Task: estimate the r2SCAN ΔSCF on r2SCAN+rVV10 geometries result for an N atom (in C6H18N3Zr; bonded to 2 C and Zr) of the adsorbed product of the step O-H* + Zr(NMe2)4 → O-Zr(NMe2)3* + HNMe2 on hydroxylated monoclinic HfO₂(-111) surface (2.3 terminal OH/nm², 2.3 bridging OH/nm²) (surface concentration Γ = 0.76 nm⁻²) (remark: its lab check passed, but had no case like this; the product may have lower forms).
Answer: N 1s core ionization energy (relative to the vacuum level of the surface with no adsorbate, calibrated using one experimental peak) 402.71 eV

Q: What does r2SCAN give for Te substituting for O (TeO) in bixbyite In₂O₃ (q = +2)?
A: The partial charge q from Bader analysis of one In atom 3.3 Å away from the defect center, the higher in signed value of 2 types there is 1.93 e, the q_Bader(O) averaged over 3 atoms 3.3 Å from the defect center is -1.26 e, the q_Bader(O) for one atom 3.4 Å from the defect center is -1.27 e, the q_Bader(In) for one atom 3.5 Å from the defect center is 1.93 e, the q_Bader(O) for one atom 3.6 Å from the defect center is -1.27 e and the q_Bader(O) for one atom 3.9 Å from the defect center is -1.25 e.

Task: estimate the transition-state theory on r2SCAN+rVV10 result for the reaction O-H* + MoCl5 → O-MoCl4* + HCl at a full inhibitor layer of acetylacetone (enol) (bound by Hacac + OH* → C5H7O2* + H2O; 3.6 per nm²) on a-Al₂O₃ (7.2 OH/nm²) (1.11 nm² slab cell, gas phase at 10 Pa) (remark: not checked against measurements; a surface atom is drawn up, over an unknown barrier; an unconfirmed saddle; one patch of a glass that a learned potential made; the adsorbed precursor is ionized, so this holds only at about one per cell; the slab has a lower form; with estimated vibrations).
Answer: Arrhenius activation energy at 400 °C, relative to the adsorbed state 1.93 eV, log10(ν / s⁻¹) of the reaction out of the adsorbed state at 400 °C 10.3 and log10[k(400 °C)/s⁻¹] for the adsorbed precursor state reacting -4.1

Task: estimate the r2SCAN+rVV10 result for the etch step (*O)HfF3 + HF(g) → *OH + HfF4(g) (HF breaking the last Hf-O back bond; once the site has reacted with 2 HF; Hf in place of the reacting Si atom; the site also has a dative bond to *OH) on SiO₂(101) surface in the α-cristobalite phase with a silanol number of 4.9 OH/nm² (single silanols) (computational cell spanning 1.63 nm² in the surface plane) (remark: the reference surface relaxed to a lower form).
Answer: energy of the highest occupied state of the initial slab, referenced to vacuum -8.51 eV, LUMO level of the slab before the etch step (E_vac = 0) -1.92 eV, highest occupied energy level of the slab relative to vacuum after the reaction step and removal of any gaseous product -7.64 eV and lowest unoccupied energy level of the slab relative to vacuum after the reaction step and removal of any gaseous product -1.32 eV

Q: What does r2SCAN on HSE06 geometries give for a Fe interstitial (Feᵢ) in zinc-blende SiGe (an ordered alloy, charge +1, spin 3/2, about C3v symmetry, nucleus: Ge with 4 Si at 2.40 to 2.44 Å and 1 Fe at 2.84 Å, 2.84 Å from the atom with the most spin, mean of 3 alike) (remark: the isotropic part lacks core polarization)?
A: The a_iso(⁷³Ge) is -2.84 MHz and the anisotropic ⁷³Ge hyperfine coupling constant b (A∥ = a + 2b) is 0.31 MHz.

Task: estimate the r2SCAN+rVV10 result for H₂S adsorbate on the clean (111) surface of iridium (coverage 0.98 per nm², reacted: split into S (on Ir) and 2 × H (on Ir), 2 S-H bonds opened) (remark: this method missed its lab check; other products may be lower).
Answer: ΔE_ads, reactive, from the gas phase (exothermic < 0) -3.14 eV

Task: estimate the HSE06 on r2SCAN geometries result for an O atom (bonded to 2 In and 1 Zn; 3.99 Å from the defect) at an O vacancy holding two H (charge 0; as two H on metals; the missing O was bonded to 2 Ga and 1 Zn; nearest metals Ga at 1.7 Å, Ga at 1.9 Å, Zn at 3.4 Å, In at 3.9 Å and Ga at 4.1 Å) in amorphous InGaZnO4 of low density (5.24 g/cm³) (remark: such values missed their lab check; a learned potential made the glass).
Answer: ¹⁷O quadrupole coupling C_Q (eQV_zz/h) 5.71 MHz

Task: estimate the r2SCAN+rVV10 result for lutetium-doped wurtzite AlN (25% of cation sites) (zero stress, single Al₃₆Lu₁₂N₄₈ SQS, homogeneous polarization switching via the nonpolar h-BN-like phase) (remark: this method missed its lab check; real films switch at far lower fields).
Answer: intrinsic coercive field for forward switching, from the steepest slope of the energy path 23.5 MV/cm and intrinsic Ec from the steepest slope of the path (backward) 21.9 MV/cm

Q: What does HSE06 on r2SCAN geometries give for an O atom (bonded to 2 In and 2 Zn; 2.94 Å from the defect) at an O vacancy holding one H (charge -1; as H on metal; the missing O was bonded to 3 In and 1 Ga; nearest metals Ga at 1.6 Å, In at 2.2 Å, In at 2.4 Å, In at 2.5 Å and Ga at 3.4 Å) in amorphous In-Ga-Zn oxide (In:Ga:Zn = 2:1:2) (remark: such values missed their lab check; a learned potential made the glass; the structure isn't a minimum in HSE06; it may ionize in a larger cell; metals trap two of the electrons, and in HSE06 such forms are almost never as stable as charge +1)?
A: The ¹⁷O quadrupole coupling C_Q (eQV_zz/h) is -1.91 MHz.

Task: estimate the r2SCAN result for the fcc Cu(111)/C/fcc Cu(111) junction with 7.5 C atoms per nm² (bottom to top, close-packed rows parallel, leads twinned) (remark: an idealized interface; a lower structure may exist).
Answer: net areal charge of the C from Bader (QTAIM) partitioning -3.7 e/nm²

Task: estimate the optB88-vdW//rev-vdW-DF2 result for Ni(cyclo[CCHCHCHCH])(CH2CHCH2) adsorbed on Al/Ni-terminated NiAl(110) (remark: the same calculation in rev-vdW-DF2 missed its lab check).
Answer: formation energy referenced to solid Ni and gas-phase CH₄ and H₂ 8.71 eV

Q: What does ωB97X-D3(BJ) give for gaseous SiF4(PMe3) (name: tetrafluoro(trimethylphosphine)silicon)?
A: The largest F–Si–P bond angle is 180 deg.

Q: What does ωB97M-V give for the gas-phase reaction Al(Me-amd)(CH3)2 → AlH(CH3)2 + CH3NC(CH3)NCH2 (Me-amd: N,N'-dimethylacetamidinate) (remark: a bond opens before this saddle, over an unknown barrier)?
A: The transition-state imaginary frequency, given as a positive number is 360 cm⁻¹, the C-H bond length in the transition state (breaking bond) is 1.916 Å, the Al-N bond length in the transition state (breaking bond) is 1.993 Å and the Al-H bond length in the transition state (forming bond) is 1.655 Å.

Q: What does scalar-relativistic MP2 give for an isolated system of one neutral hydrogen atom and one neutral cesium atom (lowest electronic state obtained, classical binary collision, repulsive part of the potential only, energy in the centre-of-mass frame) (remark: not checked against measurements; less sure, as one determinant describes the pair poorly)?
A: The transport cross-section σtr at E = 1000 eV is 0.222 Å² and the transport cross-section σtr at E = 3000 eV is 0.0715 Å².

Q: What does optB88-vdW//rev-vdW-DF2 give for the reaction Mo(CH2CHCH2)Cp(CO)2* → Mo(CH2CHCH2)(CO)2* + (Cp)* on Mo(321) (remark: this method puts whole depositions too far uphill)?
A: The reaction energy with each species adsorbed separately is -1.57 eV.

Q: What does ωB97M-V//PBE0-D3(BJ) give for gaseous AsI?
A: The multiplicity (2S + 1) of the ground state is 3.

Task: estimate the rev-vdW-DF2 result for O-precovered Ru(0001) (3.9 O per nm²) with adsorbed RuOF (1.02 nm² of surface per periodic cell) (remark: this method missed its lab check on clean surfaces).
Answer: adsorption energy, with more negative values meaning stronger binding -4.32 eV and ΔΔE_ads vs. clean surface (positive = weaker binding) 0.65 eV

Task: estimate the optB88-vdW//rev-vdW-DF2 result for SiHI₃ adsorbed on the Co/Si termination of CoSi(100) (remark: the same calculation in rev-vdW-DF2 missed its lab check on binding energies; an adsorbate has partly split; some starts fell apart, so it may be short-lived).
Answer: ΔG_ads (harmonic approximation, 200 °C, 10 Pa) -1.49 eV, ΔG_ads (harmonic approximation, 300 °C, 10 Pa) -1.21 eV and ΔG_ads (harmonic approximation, 400 °C, 10 Pa) -0.94 eV

Q: What does transition-state theory on r2SCAN+rVV10 give for the reaction CH3Cl(g) → CH3* + Cl* (dissociative adsorption; CH3 goes to the C atom and Cl to the Si atom) at an atom of a step's edge and a top atom bonded to it (bare Si and bare C) on otherwise H-passivated 4H-SiC(000-1) surface with bilayer-high steps (cell cross-section 2.62 nm² parallel to the surface) (remark: this method missed its lab check on barriers)?
A: The log10 of the rate in s⁻¹ per unoccupied site for gas-phase reactant at 1 Torr crossing the barrier at 1100 °C is 2.7, the log10 of the rate in s⁻¹ per unoccupied site for gas-phase reactant at 1 Torr crossing the barrier at 1350 °C is 3.0, the log10 of the rate in s⁻¹ per unoccupied site for gas-phase reactant at 1 Torr crossing the barrier at 1600 °C is 3.2, the log10 of the rate coefficient in s⁻¹ for crossing the barrier out of the adsorbed state at 1100 °C is 11.0, the log10 of the rate coefficient in s⁻¹ for crossing the barrier out of the adsorbed state at 1350 °C is 11.5 and the log10 of the rate coefficient in s⁻¹ for crossing the barrier out of the adsorbed state at 1600 °C is 11.8.

Task: estimate the ωB97X-D3(BJ) result for gaseous SiCpCl2⁺ (singlet, cation of: dichloro(cyclopentadienyl)silicon).
Answer: zero-point energy EZP 2.422 eV

Task: estimate the DLPNO-CCSD(T)/CBS//B3LYP-D4 plus ωB97M-V/SMD solvation result for the aqueous reaction HF + H8N4Si2 (SMILES N[Si]1(N)N[SiH2]N1) → SiF(NH2)2(NHSiH2NH2) (pure water as a continuum only, non-dissociated solutes at 1 mol/L) (remark: checked against only a few measurements; the continuum hydrates HF too weakly).
Answer: Gibbs free energy change for the reaction at 25 °C -128.3 kJ mol⁻¹

Task: estimate the r2SCAN result for TaN in Fm-3m, no. 225 (sheared along [11-2] on (111), cell otherwise free to relax) (remark: in r2SCAN the structure is unstable, or nearly so, even before it's strained).
Answer: true shear stress at a shear strain of 1.4% 1.45 GPa, true shear stress at a shear strain of 3.5% 3.75 GPa, true shear stress at a shear strain of 7% 6.80 GPa, true shear stress at a shear strain of 8.8% 8.10 GPa, true shear stress at a shear strain of 9.6% 7.97 GPa and true shear stress at a shear strain of 10.5% 7.10 GPa

Task: estimate the r2SCAN result for a Zn atom (bonded to 4 O; 2.70 Å from the defect) at interstitial H (charge -1; as H on metal; nearest metals Zn at 1.7 Å, Zn at 1.7 Å, Ga at 2.6 Å, Zn at 2.7 Å and Ga at 3.0 Å) in amorphous In-Ga-Zn oxide (In:Ga:Zn = 1:3:6) (remark: not checked against measurements; a learned potential made the glass; usually not the lowest form at this charge; without the cell's charged background, about 0.2 eV higher per unit of positive charge; with the core hole its sign may differ).
Answer: initial-state Zn 1s core-level binding energy shift relative to the Zn average in the defect-free film 0.36 eV and initial-state chemical shift of the Zn 1s XPS binding energy from the same atom's defect-free value 0.00 eV

Task: estimate the scalar-relativistic r2SCAN result for an isolated pair of neutral Mn and Bi atoms (lowest electronic state found, spin-unrestricted).
Answer: difference between the numbers of majority- and minority-spin electrons at 0.35 Å 2, difference between the numbers of majority- and minority-spin electrons at 0.4 Å 0.00, difference between the numbers of majority- and minority-spin electrons at 0.45 Å 0.00, difference between the numbers of majority- and minority-spin electrons at 0.5 Å 0.00, difference between the numbers of majority- and minority-spin electrons at 0.6 Å 0.00 and difference between the numbers of majority- and minority-spin electrons at 0.7 Å 2